DFT results

| crystal | case | theory | remark | result |
|---|---|---|---|---|
| an As vacancy with added 2 F near the interface of Al2O3 on As-terminated In0.5Ga0.5As(001) | 1.1 Å into the In0.5Ga0.5As from interface 1, the upper As-terminated (001) face of In0.5Ga0.5As against Al2O3 | r²SCAN | one site in one model; not checked against measurements | passivation energy referenced to molecular F2 (negative = exothermic, EF at mid-gap of In0.5Ga0.5As) -9.72 eV; passivation reaction energy (negative if exothermic) from 2 HF, releasing H2 (Fermi level at mid-gap of In0.5Ga0.5As) -4.09 eV |
| V_O with added F near the a-Al2O3/a-SiO2 interface | within non-crystalline Al2O3, 2.6 Å from interface no. 1 | r²SCAN | one site in one model; not checked against measurements | energy change on passivation, atoms exchanged with F2 molecules, Fermi level at midgap of amorphous Al2O3 (negative if exothermic) -5.99 eV; defect passivation energy using HF precursor, 1/2 H2 released, mid-gap Fermi level of amorphous Al2O3 (negative = energy released) -3.17 eV |
| an S vacancy with added 2 F near the interface of amorphous Al2O3 on monolayer MoS2 | 1.5 Å into the monolayer MoS2 from interface 1 | HISS | one site in one model; includes a wider rearrangement of the stack; its depth differs with its charge; not checked against measurements | passivation ΔE referenced to molecular F2, midgap Fermi level of single-layer MoS2, negative if exothermic -6.42 eV; passivation reaction energy (negative if exothermic) from 2 HF, releasing H2 (Fermi level at mid-gap of monolayer MoS2) -0.34 eV |
| V_N–F complex near the Si(001)/Si3N4 interface | within non-crystalline Si3N4, 2.1 Å from interface no. 1 | HISS | one site in one model; a lower state of another sort isn't counted; includes a wider rearrangement of the stack; the defect moves or rebonds away from this site; not checked against measurements | defect passivation energy with chemical potentials set by F2 molecules (Fermi energy at Si midgap, negative if exothermic) -7.36 eV; defect passivation energy with HF as the reactant and 1/2 H2 as the byproduct (Fermi energy at the center of the silicon bandgap, negative if exothermic) -4.32 eV |
| Si dangling bond (backed by one Ge, one O and one Si) with added F near the interface of SiO2 on Si0.5Ge0.5(001) strained to Si | within Si0.5Ge0.5, 0.7 Å from interface no. 2 | r²SCAN | one site in one model; the site was built around H, so may be tight; a lower structure may be missing; not checked against measurements | passivation energy referenced to molecular F2 (negative = exothermic, EF at mid-gap of Si0.5Ge0.5) -4.95 eV; passivation ΔE (exothermic negative) for reaction with HF giving off 1/2 H2, Fermi level at gap center of Si0.5Ge0.5 -2.13 eV |
| V_O with added F near the a-HfO2/a-Al2O3 interface | within non-crystalline Al2O3, 0.9 Å from interface no. 1 | r²SCAN | one site in one model; a lower structure may be missing; not checked against measurements | energy change on passivation, atoms exchanged with F2 molecules, Fermi level at midgap of amorphous HfO2 (negative if exothermic) -5.90 eV; defect passivation energy using HF precursor, 1/2 H2 released, mid-gap Fermi level of amorphous HfO2 (negative = energy released) -3.08 eV |
| V_O with 2 added F near the a-HfO2/a-SiO2 interface | within non-crystalline HfO2, 2.0 Å from interface no. 1 | HISS | one site in one model; the defect moves or rebonds away from this site; a lower structure may be missing; not checked against measurements | energy change on passivation, atoms exchanged with F2 molecules, Fermi level at midgap of amorphous HfO2 (negative if exothermic) -8.06 eV; reaction energy of defect + 2 HF → passivated defect + H2 (negative if exothermic), Fermi level at mid-gap of amorphous HfO2 -1.97 eV |
| a Si dangling bond (backed by two Si and one O) with added F near the interface of HfSiO4 on Si(001) | 0.7 Å into the Si from interface 1, the upper (001) face of Si against HfSiO4 | r²SCAN | one site in one model; the site was built around H, so may be tight; a lower structure may be missing; not checked against measurements | defect passivation energy with chemical potentials set by F2 molecules (Fermi energy at Si midgap, negative if exothermic) -5.32 eV; defect passivation energy with HF as the reactant and 1/2 H2 as the byproduct (Fermi energy at the center of the silicon bandgap, negative if exothermic) -2.50 eV |